DFT results

When intermetallic TiMoPt6 in P4/mmm is calculated with HSE06 hybrid DFT (remark: doubtful: it includes the strain energy of another functional's geometry), the formation energy per atom is -0.59 eV/atom.